Within HSE, nitrogen incorporated in place of oxygen in the amorphous InGaZnO4 network (at an O site originally bonded to Ga at 1.85 Å, Ga at 1.86 Å, Zn at 2.11 Å) (remark: a learned potential made the glass; not checked against measurements, and a related check on crystals missed; a single hole may be bound too weakly; one site in one model; includes a lasting rearrangement of the glass) is found to have a trap depth E_c − E_t (1+/0) of 0.63 eV and a trap level E_t − E_v (1+/0) of 1.75 eV.